Relaxed structures from a DFT study of Li on Cd's site at the I2 stacking fault on (0001) in CdSe (P63mc)

They can include metastable forms, forms that only their symmetry keeps from distorting, and reference structures, such as a clean host or a free molecule. Many lattices were held, and may come from another functional. Learned potentials proposed many of the starting structures, and made any amorphous part.

A periodic cell with the fault and a point defect at one site (95 Cd, 1 Li and 96 Se atoms, charge -1), relaxed in r2SCAN:
192
Lattice="13.0401 -7.5287 0 0 15.0574 0 -2.1733 -1.2548 28.355" pbc="T T T"
Cd 6.52 -3.764 0
Cd 10.866 -3.764 0
Cd -0.001 0 -0.001
Cd 4.346 0 -0.002
Cd 8.693 0 -0.001
Cd 2.173 3.764 -0.002
Cd 6.52 3.764 -0.002
Cd 10.866 3.764 0
Cd -0.001 7.529 0
Cd 4.346 7.529 0
Cd 8.692 7.529 0
Cd 2.173 11.293 0
Se 6.519 -3.763 2.663
Se 10.866 -3.763 2.663
Se -0.001 0.001 2.662
Se 4.348 0.001 2.66
Se 8.693 0.002 2.663
Se 2.173 3.766 2.661
Se 6.521 3.766 2.66
Se 10.866 3.766 2.663
Se -0.001 7.53 2.663
Se 4.346 7.53 2.663
Se 8.692 7.531 2.663
Se 2.173 11.294 2.663
Cd 10.867 -6.272 3.555
Cd 4.346 -2.507 3.555
Cd 8.693 -2.507 3.556
Cd 2.175 1.256 3.552
Cd 6.52 1.258 3.554
Cd 10.867 1.257 3.556
Cd 0.001 5.02 3.555
Cd 4.348 5.02 3.553
Cd 8.693 5.021 3.555
Cd 2.174 8.785 3.556
Cd 6.52 8.786 3.556
Cd 0 12.55 3.555
Se 10.864 -6.277 6.214
Se 4.344 -2.51 6.213
Se 8.69 -2.511 6.215
Se 2.172 1.251 6.209
Se 6.515 1.254 6.211
Se 10.863 1.251 6.215
Se 0 5.014 6.213
Se 4.344 5.014 6.21
Se 8.689 5.015 6.214
Se 2.172 8.78 6.215
Se 6.516 8.78 6.215
Se -0.003 12.544 6.214
Cd 6.516 -3.767 7.11
Cd 10.865 -3.766 7.109
Cd 0.001 -0.001 7.109
Cd 4.344 0 7.118
Cd 8.685 0.001 7.112
Cd 2.173 3.758 7.117
Cd 6.515 3.761 7.12
Cd 10.862 3.761 7.111
Cd -0.002 7.524 7.109
Cd 4.344 7.52 7.112
Cd 8.69 7.524 7.11
Cd 2.172 11.291 7.109
Se 6.519 -3.764 9.765
Se 10.87 -3.765 9.764
Se 0.007 0.003 9.762
Se 4.347 0.009 9.766
Se 8.684 0.004 9.766
Se 2.184 3.755 9.764
Se 6.51 3.756 9.767
Se 10.863 3.763 9.766
Se 0.002 7.525 9.765
Se 4.347 7.515 9.765
Se 8.693 7.524 9.765
Se 2.175 11.294 9.765
Cd 10.87 -6.279 10.648
Cd 8.696 -2.505 10.65
Cd 10.864 1.248 10.649
Cd 2.18 8.781 10.649
Cd 6.515 8.781 10.649
Cd -0.002 12.552 10.649
Cd 4.347 -2.494 10.655
Cd 2.174 1.252 10.714
Cd 6.517 1.254 10.721
Cd 0.018 5.008 10.654
Cd 4.346 5.014 10.721
Cd 8.676 5.008 10.658
Se 10.872 -6.269 13.305
Se 4.347 -2.503 13.309
Se 8.685 -2.507 13.306
Se 2.253 1.298 13.333
Se 6.425 1.306 13.339
Se 10.856 1.258 13.306
Se 4.344 4.908 13.338
Se 0.008 5.014 13.308
Se 8.685 5.013 13.311
Se 2.172 8.772 13.306
Se 6.519 8.77 13.306
Se 0.007 12.548 13.306
Cd 6.519 -1.184 14.149
Cd 0.058 2.474 14.15
Cd 2.235 6.235 14.149
Cd 8.69 -5.021 14.172
Cd 10.873 -1.26 14.165
Cd 2.173 -1.19 14.15
Li 4.327 2.495 14.175
Cd 8.627 2.472 14.15
Cd 6.455 6.232 14.15
Cd 10.86 6.269 14.165
Cd -0.002 10.034 14.172
Cd 4.347 10.043 14.166
Se 4.346 2.51 16.731
Se 8.696 -5.018 16.841
Se 6.511 -1.25 16.831
Se 10.863 -1.251 16.836
Se 2.187 -1.249 16.832
Se 0.011 2.519 16.831
Se 8.687 2.518 16.832
Se 2.172 6.266 16.831
Se 6.523 6.264 16.831
Se 10.875 6.279 16.836
Se 0.002 10.04 16.84
Se 4.348 10.034 16.837
Cd 6.519 -3.753 17.702
Cd 10.88 -3.765 17.701
Cd 0.018 0.011 17.696
Cd 8.681 0.009 17.697
Cd 4.35 0.071 17.686
Cd 2.236 3.733 17.686
Cd 6.46 3.73 17.682
Cd 10.857 3.765 17.7
Cd 0.009 7.522 17.702
Cd 4.348 7.514 17.697
Cd 8.688 7.521 17.7
Cd 2.179 11.306 17.701
Se 6.524 -3.761 20.379
Se 10.87 -3.762 20.379
Se 0.002 0.002 20.376
Se 4.35 0.004 20.372
Se 8.697 0.002 20.376
Se 2.177 3.765 20.372
Se 6.521 3.765 20.369
Se 10.869 3.766 20.378
Se 0.004 7.531 20.379
Se 4.349 7.531 20.376
Se 8.695 7.53 20.378
Se 2.177 11.296 20.378
Cd 8.697 -5.017 21.25
Cd 2.18 -1.248 21.247
Cd 6.52 -1.248 21.248
Cd 0.008 2.513 21.247
Cd 4.35 2.512 21.248
Cd 8.69 2.514 21.246
Cd 2.178 6.271 21.247
Cd 6.521 6.27 21.247
Cd 10.87 6.277 21.25
Cd 0.003 10.042 21.25
Cd 4.35 10.04 21.25
Cd 10.87 -1.251 21.25
Se 8.696 -5.017 23.924
Se 2.175 -1.253 23.922
Se 6.522 -1.253 23.923
Se 10.869 -1.252 23.924
Se 0.002 2.512 23.922
Se 4.349 2.512 23.924
Se 8.695 2.512 23.921
Se 2.175 6.276 23.923
Se 6.522 6.276 23.922
Se 10.869 6.276 23.923
Se 0.002 10.04 23.923
Se 4.349 10.04 23.924
Cd 6.522 -3.761 24.801
Cd 10.869 -3.762 24.801
Cd 0.002 0.002 24.8
Cd 4.348 0.003 24.8
Cd 8.694 0.003 24.801
Cd 2.175 3.766 24.801
Cd 6.521 3.766 24.801
Cd 10.867 3.766 24.801
Cd 0.002 7.531 24.801
Cd 4.348 7.53 24.801
Cd 8.694 7.53 24.801
Cd 2.175 11.296 24.801
Se 6.519 -3.764 27.47
Se 10.866 -3.764 27.47
Se -0.001 -0.001 27.469
Se 4.347 0 27.469
Se 8.693 0 27.469
Se 2.173 3.765 27.47
Se 6.52 3.765 27.469
Se 10.866 3.764 27.469
Se -0.001 7.529 27.47
Se 4.346 7.529 27.47
Se 8.692 7.529 27.469
Se 2.172 11.293 27.469

A periodic cell with the fault and a point defect at one site (95 Cd, 1 Li and 96 Se atoms, charge -1), relaxed in r2SCAN:
192
Lattice="13.0401 -7.5287 0 0 15.0574 0 -2.1733 -1.2548 28.355" pbc="T T T"
Cd 13.037 -7.527 0.005
Cd 6.516 -3.762 0.011
Cd 10.864 -3.764 0.01
Cd 4.342 0.002 0.005
Cd 8.69 0.002 0.01
Cd 13.037 0.001 0.011
Cd 2.169 3.766 0.006
Cd 6.516 3.766 0.008
Cd 10.864 3.766 0.012
Cd 4.343 7.53 0.011
Cd 8.691 7.53 0.011
Cd 2.169 11.295 0.012
Se 6.515 -3.76 2.67
Se 10.864 -3.765 2.668
Se 0 0.004 2.661
Se 4.342 0.004 2.662
Se 8.689 0.003 2.669
Se 2.171 3.764 2.662
Se 6.516 3.767 2.666
Se 10.865 3.768 2.67
Se -0.004 7.528 2.67
Se 4.343 7.53 2.669
Se 8.692 7.532 2.67
Se 2.169 11.296 2.669
Cd 10.871 -6.275 3.569
Cd 4.341 -2.501 3.567
Cd 8.692 -2.509 3.563
Cd 2.17 1.257 3.576
Cd 6.512 1.256 3.566
Cd 10.863 1.257 3.562
Cd 0 5.016 3.567
Cd 4.34 5.018 3.566
Cd 8.688 5.021 3.563
Cd 2.169 8.786 3.564
Cd 6.517 8.786 3.562
Cd -0.002 12.557 3.569
Se 10.877 -6.279 6.221
Se 4.341 -2.497 6.22
Se 8.693 -2.511 6.22
Se 2.172 1.257 6.215
Se 6.509 1.253 6.218
Se 10.863 1.256 6.219
Se 0.004 5.012 6.22
Se 4.338 5.014 6.219
Se 8.689 5.019 6.219
Se 2.169 8.787 6.221
Se 6.517 8.784 6.219
Se 0 12.562 6.221
Cd 6.509 -3.759 7.107
Cd 10.868 -3.769 7.117
Cd 8.683 0.003 7.108
Cd 6.513 3.762 7.117
Cd 10.871 3.771 7.107
Cd -0.003 7.521 7.108
Cd 4.342 7.522 7.108
Cd 8.698 7.533 7.108
Cd 2.17 11.301 7.118
Cd 0.01 0.008 7.18
Cd 4.337 0.008 7.172
Cd 2.171 3.757 7.17
Se 6.515 -3.759 9.765
Se 10.877 -3.768 9.771
Se 8.694 0.006 9.766
Se 0.099 0.057 9.799
Se 4.271 0.052 9.791
Se 2.178 3.672 9.79
Se 6.518 3.761 9.772
Se 10.883 3.772 9.765
Se 0.003 7.522 9.766
Se 4.353 7.523 9.766
Se 8.707 7.535 9.766
Se 2.177 11.303 9.773
Cd 10.935 -6.309 10.609
Cd 8.703 -2.512 10.624
Cd 4.351 -2.436 10.608
Cd 6.469 1.221 10.609
Li 2.193 1.268 10.613
Cd 10.872 1.259 10.631
Cd 0.064 4.986 10.607
Cd 4.292 4.987 10.608
Cd 8.693 5.017 10.624
Cd 2.178 8.792 10.625
Cd 6.526 8.786 10.63
Cd 0.007 12.624 10.61
Se 2.18 1.254 13.177
Se 10.881 -6.268 13.291
Se 4.34 -2.509 13.289
Se 8.691 -2.509 13.295
Se 6.516 1.26 13.291
Se 10.871 1.254 13.299
Se 0.001 5.007 13.289
Se 4.353 5.007 13.29
Se 8.705 5.021 13.295
Se 2.176 8.774 13.296
Se 6.525 8.782 13.298
Se 0.016 12.551 13.291
Cd 2.18 -1.183 14.137
Cd 0.07 2.472 14.136
Cd 4.289 2.473 14.139
Cd 8.709 -5.024 14.156
Cd 10.877 -1.265 14.156
Cd 6.509 -1.249 14.153
Cd 8.686 2.506 14.156
Cd 2.176 6.254 14.153
Cd 6.518 6.263 14.155
Cd 10.887 6.282 14.154
Cd 0.007 10.048 14.157
Cd 4.346 10.045 14.155
Se 8.695 -5.021 16.832
Se 2.178 -1.257 16.822
Se 6.52 -1.257 16.831
Se 10.868 -1.258 16.831
Se 0.003 2.507 16.822
Se 4.349 2.507 16.824
Se 8.697 2.508 16.832
Se 2.176 6.267 16.831
Se 6.524 6.271 16.831
Se 10.874 6.274 16.831
Se 0.003 10.034 16.832
Se 4.348 10.033 16.831
Cd 6.52 -3.766 17.704
Cd 10.875 -3.77 17.701
Cd 0.012 0.002 17.703
Cd 4.344 0.001 17.704
Cd 8.693 -0.003 17.705
Cd 2.176 3.753 17.705
Cd 6.518 3.759 17.702
Cd 10.871 3.765 17.705
Cd 0.004 7.523 17.705
Cd 4.348 7.522 17.704
Cd 8.7 7.525 17.704
Cd 2.176 11.296 17.702
Se 6.52 -3.768 20.378
Se 10.867 -3.768 20.376
Se 0.001 -0.004 20.378
Se 4.349 -0.003 20.379
Se 8.694 -0.004 20.378
Se 2.174 3.761 20.379
Se 6.52 3.761 20.377
Se 10.866 3.76 20.378
Se 0.001 7.525 20.378
Se 4.347 7.525 20.378
Se 8.694 7.525 20.378
Se 2.174 11.29 20.377
Cd 8.695 -5.023 21.256
Cd 2.175 -1.258 21.256
Cd 6.521 -1.259 21.257
Cd 10.868 -1.259 21.257
Cd 0.001 2.506 21.256
Cd 4.347 2.506 21.257
Cd 8.693 2.506 21.257
Cd 2.174 6.27 21.257
Cd 6.521 6.27 21.256
Cd 10.869 6.27 21.256
Cd 0.001 10.035 21.256
Cd 4.346 10.035 21.256
Se 8.691 -5.019 23.924
Se 2.172 -1.256 23.925
Se 6.519 -1.256 23.926
Se 10.865 -1.254 23.926
Se -0.002 2.51 23.925
Se 4.345 2.51 23.926
Se 8.691 2.509 23.925
Se 2.172 6.275 23.926
Se 6.518 6.273 23.925
Se 10.865 6.273 23.924
Se -0.002 10.037 23.924
Se 4.345 10.038 23.925
Cd 6.517 -3.766 24.811
Cd 10.864 -3.765 24.809
Cd -0.002 -0.001 24.807
Cd 4.346 0 24.809
Cd 8.692 -0.001 24.812
Cd 2.171 3.764 24.809
Cd 6.519 3.764 24.811
Cd 10.865 3.763 24.809
Cd -0.002 7.528 24.811
Cd 4.345 7.528 24.812
Cd 8.691 7.528 24.808
Cd 2.171 11.292 24.809
Se 6.517 -3.763 27.474
Se 10.862 -3.762 27.472
Se -0.004 0.002 27.469
Se 4.344 0.002 27.472
Se 8.69 0.002 27.475
Se 2.17 3.767 27.472
Se 6.517 3.766 27.474
Se 10.863 3.765 27.472
Se -0.004 7.53 27.475
Se 4.344 7.53 27.475
Se 8.689 7.53 27.471
Se 2.169 11.293 27.472

A periodic cell with the fault and a point defect at one site (95 Cd, 1 Li and 96 Se atoms, charge -1), relaxed in r2SCAN:
192
Lattice="13.0401 -7.5287 0 0 15.0574 0 -2.1733 -1.2548 28.355" pbc="T T T"
Se 6.519 -3.769 2.66
Se 10.866 -3.768 2.66
Se -0.001 -0.005 2.659
Se 4.346 -0.005 2.66
Se 8.692 -0.005 2.659
Se 2.173 3.76 2.66
Se 6.519 3.759 2.66
Se 10.865 3.759 2.659
Se -0.001 7.524 2.66
Se 4.346 7.524 2.66
Se 8.692 7.523 2.659
Se 2.173 11.288 2.66
Cd 10.866 -6.279 3.543
Cd 4.346 -2.515 3.545
Cd 8.692 -2.514 3.545
Cd 6.519 1.25 3.545
Cd 10.866 1.25 3.544
Cd 2.173 1.25 3.543
Cd 0 5.014 3.545
Cd 4.347 5.014 3.545
Cd 8.693 5.014 3.545
Cd 2.173 8.778 3.545
Cd 6.519 8.779 3.545
Cd -0.001 12.543 3.543
Se 10.865 -6.281 6.206
Se 4.345 -2.517 6.208
Se 8.691 -2.517 6.209
Se 2.172 1.247 6.206
Se 6.519 1.247 6.209
Se 10.865 1.247 6.208
Se -0.001 5.012 6.208
Se 4.346 5.011 6.209
Se 8.692 5.011 6.209
Se 2.172 8.775 6.209
Se 6.518 8.776 6.208
Se -0.001 12.54 6.206
Cd 6.518 -3.772 7.101
Cd 10.865 -3.773 7.099
Cd -0.001 -0.008 7.097
Cd 4.345 -0.008 7.1
Cd 8.692 -0.008 7.101
Cd 2.172 3.756 7.099
Cd 6.519 3.756 7.102
Cd 10.866 3.757 7.099
Cd -0.002 7.521 7.1
Cd 4.345 7.52 7.101
Cd 8.692 7.521 7.099
Cd 2.171 11.285 7.099
Se 6.521 -3.764 9.759
Se 10.869 -3.766 9.757
Se 0.002 0 9.753
Se 4.348 0.001 9.757
Se 8.696 0 9.76
Se 2.176 3.763 9.757
Se 6.523 3.765 9.76
Se 10.871 3.766 9.757
Se 0.002 7.528 9.758
Se 4.349 7.529 9.76
Se 8.697 7.53 9.757
Se 2.174 11.294 9.757
Cd 10.872 -6.275 10.658
Cd 4.346 -2.508 10.653
Cd 8.697 -2.511 10.651
Cd 2.173 1.253 10.659
Cd 6.521 1.255 10.652
Cd 10.87 1.257 10.651
Cd 0.002 5.017 10.651
Cd 4.348 5.018 10.652
Cd 8.699 5.021 10.653
Cd 2.175 8.786 10.651
Cd 6.524 8.783 10.651
Cd 0.003 12.552 10.659
Se 10.88 -6.275 13.304
Se 4.344 -2.501 13.304
Se 8.699 -2.509 13.305
Se 2.168 1.253 13.304
Se 6.521 1.259 13.306
Se 10.872 1.262 13.305
Se 0.005 5.016 13.302
Se 4.349 5.02 13.306
Se 8.707 5.028 13.305
Se 2.176 8.791 13.304
Se 6.527 8.787 13.305
Se 0.004 12.562 13.305
Cd 8.713 -5.024 14.198
Cd 6.522 -1.255 14.193
Cd 10.876 -1.251 14.191
Cd 4.335 2.504 14.199
Cd 8.695 2.519 14.192
Cd 2.172 6.279 14.192
Cd 6.528 6.273 14.192
Cd 4.354 10.048 14.193
Cd 0.004 10.06 14.199
Cd 2.176 -1.25 14.257
Cd 0.005 2.514 14.253
Cd 10.874 6.28 14.259
Se 10.869 -1.256 16.848
Se 6.518 -1.242 16.85
Se 8.707 2.523 16.849
Se 2.18 6.275 16.848
Se 6.533 6.287 16.849
Se 4.343 10.051 16.849
Se 8.706 -5.018 16.852
Se 2.088 -1.196 16.875
Se 0.005 2.425 16.871
Se 4.343 2.511 16.853
Se 10.966 6.336 16.877
Se 0.004 10.054 16.853
Cd 6.531 -3.761 17.712
Cd 10.93 -3.792 17.696
Li 0.014 0.025 17.712
Cd 4.288 -0.029 17.695
Cd 8.698 0.01 17.721
Cd 2.118 3.739 17.696
Cd 6.518 3.768 17.712
Cd 10.873 3.847 17.695
Cd 0.004 7.542 17.712
Cd 4.353 7.538 17.721
Cd 8.764 7.499 17.695
Cd 2.175 11.373 17.696
Se 0.001 0.004 20.279
Se 6.524 -3.765 20.384
Se 10.879 -3.765 20.379
Se 4.338 -0.008 20.379
Se 8.693 0.003 20.391
Se 2.16 3.765 20.379
Se 6.515 3.764 20.384
Se 10.862 3.781 20.379
Se -0.001 7.536 20.384
Se 4.347 7.532 20.391
Se 8.703 7.52 20.378
Se 2.176 11.308 20.379
Cd 8.708 -5.026 21.235
Cd 6.51 -1.251 21.25
Cd 10.87 -1.263 21.249
Cd 2.112 -1.217 21.233
Cd 0 2.442 21.234
Cd 4.331 2.503 21.234
Cd 8.7 2.521 21.249
Cd 2.17 6.267 21.25
Cd 6.532 6.279 21.249
Cd 10.93 6.313 21.233
Cd 4.339 10.049 21.249
Cd -0.001 10.057 21.235
Se 8.692 -5.02 23.917
Se 2.17 -1.255 23.92
Se 6.518 -1.254 23.926
Se 10.866 -1.256 23.926
Se -0.002 2.507 23.92
Se 4.344 2.509 23.917
Se 8.692 2.51 23.926
Se 2.172 6.273 23.926
Se 6.52 6.274 23.926
Se 10.867 6.274 23.92
Se -0.001 10.038 23.917
Se 4.345 10.039 23.926
Cd 6.521 -3.766 24.794
Cd 10.868 -3.77 24.793
Cd -0.002 -0.001 24.794
Cd 4.338 -0.001 24.792
Cd 8.692 0 24.796
Cd 2.168 3.759 24.793
Cd 6.515 3.762 24.794
Cd 10.868 3.769 24.793
Cd -0.001 7.531 24.795
Cd 4.345 7.528 24.796
Cd 8.697 7.528 24.793
Cd 2.169 11.297 24.793
Se 6.516 -3.768 27.468
Se 10.862 -3.769 27.468
Se -0.004 -0.004 27.471
Se 4.342 -0.004 27.467
Se 8.689 -0.004 27.469
Se 2.169 3.76 27.468
Se 6.515 3.76 27.468
Se 10.863 3.76 27.468
Se -0.004 7.525 27.468
Se 4.342 7.525 27.469
Se 8.689 7.525 27.468
Se 2.169 11.289 27.468
Cd 8.689 -5.023 28.347
Cd 2.169 -1.259 28.346
Cd 6.515 -1.259 28.346
Cd 10.863 -1.259 28.346
Cd -0.004 2.505 28.346
Cd 4.342 2.505 28.347
Cd 8.689 2.506 28.346
Cd 2.169 6.269 28.346
Cd 6.516 6.27 28.346
Cd 10.863 6.27 28.346
Cd -0.004 10.035 28.347
Cd 4.342 10.035 28.346

A periodic cell with the fault and a point defect at one site (95 Cd, 1 Li and 96 Se atoms, charge -1), relaxed in r2SCAN:
192
Lattice="13.0401 -7.5287 0 0 15.0574 0 -2.1733 -1.2548 28.355" pbc="T T T"
Se 6.518 -3.762 2.658
Se 10.866 -3.762 2.65
Se 0 0.003 2.654
Se 4.344 0.003 2.655
Se 8.691 0.002 2.658
Se 2.172 3.765 2.655
Se 6.518 3.767 2.65
Se 10.866 3.767 2.659
Se -0.001 7.53 2.658
Se 4.345 7.531 2.659
Se 8.692 7.531 2.659
Se 2.172 11.296 2.651
Cd 10.871 -6.271 3.525
Cd 4.343 -2.503 3.526
Cd 8.694 -2.508 3.527
Cd 2.172 1.257 3.53
Cd 6.514 1.258 3.525
Cd 10.865 1.257 3.528
Cd 0.001 5.017 3.526
Cd 4.342 5.018 3.526
Cd 8.69 5.02 3.527
Cd 2.171 8.789 3.528
Cd 6.518 8.786 3.529
Cd 0.001 12.555 3.526
Se 10.864 -6.268 6.2
Se 4.344 -2.504 6.201
Se 8.691 -2.504 6.201
Se 2.171 1.26 6.206
Se 6.518 1.26 6.201
Se 10.864 1.26 6.202
Se -0.003 5.025 6.201
Se 4.344 5.025 6.201
Se 8.69 5.024 6.201
Se 2.171 8.789 6.202
Se 6.518 8.789 6.202
Se -0.002 12.553 6.201
Cd 6.518 -3.758 7.08
Cd 10.865 -3.759 7.08
Cd -0.003 0.006 7.08
Cd 4.345 0.006 7.08
Cd 8.69 0.006 7.08
Cd 2.171 3.771 7.08
Cd 6.517 3.77 7.081
Cd 10.865 3.77 7.08
Cd -0.002 7.534 7.08
Cd 4.344 7.534 7.081
Cd 8.692 7.534 7.079
Cd 2.171 11.299 7.082
Se 6.525 -3.762 9.749
Se 10.871 -3.761 9.749
Se 0.003 0.003 9.749
Se 4.352 0.002 9.75
Se 8.697 0.003 9.749
Se 2.177 3.768 9.75
Se 6.523 3.767 9.749
Se 10.87 3.767 9.749
Se 0.004 7.533 9.749
Se 8.697 7.531 9.749
Se 4.351 7.531 9.75
Se 2.178 11.296 9.75
Cd 10.87 -6.271 10.63
Cd 4.352 -2.507 10.632
Cd 8.698 -2.507 10.632
Cd 2.178 1.258 10.629
Cd 6.525 1.258 10.633
Cd 10.87 1.258 10.632
Cd 0.004 5.023 10.631
Cd 4.351 5.022 10.633
Cd 8.697 5.021 10.631
Cd 2.178 8.786 10.633
Cd 6.524 8.786 10.632
Cd 0.004 12.55 10.63
Se 10.873 -6.273 13.291
Se 4.354 -2.509 13.294
Se 8.701 -2.509 13.295
Se 2.18 1.256 13.291
Se 6.528 1.256 13.295
Se 10.874 1.256 13.295
Se 0.007 5.021 13.293
Se 4.354 5.02 13.295
Se 8.699 5.019 13.293
Se 2.181 8.784 13.295
Se 6.527 8.784 13.295
Se 0.006 12.548 13.292
Cd 8.702 -5.019 14.186
Cd 2.18 -1.254 14.181
Cd 6.528 -1.254 14.186
Cd 10.874 -1.254 14.186
Cd 0.007 2.51 14.181
Cd 4.353 2.509 14.184
Cd 8.702 2.511 14.186
Cd 2.181 6.274 14.185
Cd 6.528 6.275 14.187
Cd 10.874 6.275 14.181
Cd 0.008 10.039 14.185
Cd 4.355 10.039 14.185
Se 8.699 -5.023 16.843
Se 2.176 -1.256 16.836
Se 6.523 -1.258 16.843
Se 10.87 -1.259 16.844
Se 0.004 2.506 16.836
Se 4.35 2.506 16.841
Se 8.7 2.508 16.844
Se 2.177 6.27 16.843
Se 6.527 6.272 16.844
Se 10.873 6.273 16.836
Se 0.005 10.037 16.842
Se 4.35 10.037 16.843
Cd 6.526 -3.769 17.741
Cd 10.875 -3.771 17.745
Cd 4.346 -0.004 17.742
Cd 8.697 -0.003 17.739
Cd 2.174 3.757 17.742
Cd 6.524 3.76 17.739
Cd 10.874 3.769 17.744
Cd 0.004 7.527 17.74
Cd 4.351 7.526 17.738
Cd 8.704 7.524 17.746
Cd 2.177 11.296 17.743
Cd 0.005 -0.002 17.75
Se 6.521 -3.772 20.397
Se 10.874 -3.778 20.397
Se -0.001 -0.006 20.389
Se 4.336 -0.009 20.394
Se 8.691 -0.006 20.396
Se 2.163 3.752 20.394
Se 6.515 3.757 20.396
Se 10.866 3.772 20.397
Se -0.003 7.526 20.396
Se 4.344 7.523 20.395
Se 8.703 7.518 20.398
Se 2.169 11.298 20.396
Cd 8.698 -5.03 21.294
Cd 2.163 -1.254 21.348
Cd 6.51 -1.258 21.284
Cd 10.865 -1.27 21.283
Cd -0.001 2.491 21.349
Cd 4.337 2.501 21.292
Cd 8.697 2.509 21.283
Cd 2.17 6.26 21.282
Cd 6.525 6.272 21.283
Cd -0.004 10.04 21.292
Cd 4.337 10.038 21.284
Cd 10.877 6.275 21.354
Se 8.699 -5.026 23.949
Se 6.511 -1.251 23.942
Se 10.864 -1.268 23.942
Se 4.336 2.504 23.947
Se 8.7 2.51 23.941
Se 2.173 6.263 23.941
Se 6.526 6.278 23.941
Se -0.003 10.044 23.947
Se 4.336 10.039 23.942
Se 2.085 -1.207 23.967
Se -0.001 2.404 23.969
Se 10.955 6.323 23.972
Cd 6.523 -3.77 24.801
Cd 10.927 -3.804 24.787
Li 0.005 -0.002 24.808
Cd 4.282 -0.037 24.785
Cd 8.692 -0.003 24.81
Cd 2.108 3.727 24.786
Cd 6.512 3.759 24.8
Cd 10.864 3.834 24.786
Cd -0.002 7.532 24.801
Cd 4.345 7.526 24.81
Cd 8.754 7.49 24.787
Cd 2.17 11.363 24.786
Se -0.004 0 27.371
Se 6.519 -3.766 27.473
Se 10.875 -3.768 27.469
Se 4.332 -0.009 27.468
Se 8.69 0 27.479
Se 2.156 3.761 27.469
Se 6.512 3.762 27.473
Se 10.859 3.776 27.469
Se -0.004 7.532 27.473
Se 4.343 7.529 27.479
Se 8.698 7.518 27.47
Se 2.172 11.306 27.469
Cd 4.334 -5.011 28.337
Cd 8.701 -5.027 28.323
Cd 6.504 -1.251 28.336
Cd 10.866 -1.266 28.337
Cd -2.117 -1.221 28.323
Cd 2.108 -1.219 28.325
Cd -0.005 2.439 28.325
Cd 4.328 2.503 28.324
Cd 8.696 2.518 28.338
Cd 2.166 6.263 28.337
Cd 6.526 6.276 28.338
Cd -0.005 10.053 28.324
